{"formula": "layered hexagonal (held flat) Al0.83Sc0.17N with compensating vacancies on 4.17% of the cation sites and compensating vacancies on 4.17% of the N sites", "case": "σ = 0, single SQS configuration, Al₃₈Sc₈N₄₆", "xc": "HSE06 on r2SCAN+rVV10 geometries", "remark": "this method missed its lab check", "calculated band gap Eg (counting any defect levels) [eV]": 2.2}
{"formula": "Mn-doped m-ZrO₂ (P21/c), 3.12 cat% Mn, with 1.56% compensating O vacancies", "case": "σ = 0, single SQS configuration, Zr₃₁MnO₆₃", "xc": "r2SCAN+rVV10", "remark": "not checked against measurements", "calculated band gap Eg (counting any defect levels) [eV]": 1.8}
{"formula": "(La, Al)-codoped HfO₂ in the antipolar Pbca structure (3.12% and 3.12% cation substitution, respectively, with compensating vacancies at 1.56% of O sites)", "case": "σ = 0, single SQS configuration, Hf₃₀LaAlO₆₃", "xc": "r2SCAN+rVV10", "remark": "not checked against measurements", "calculated band gap Eg (counting any defect levels) [eV]": 4.3}
{"formula": "Ca-alloyed RP Sr₃Ti₂O₇ (2 Sr → Ca per 2 f.u.)", "case": "lowest arrangement found, stress-free, space group Cc", "xc": "DD-PBE0 on r2SCAN+rVV10 geometries", "remark": "not checked against measurements", "calculated band gap Eg [eV]": 3.7}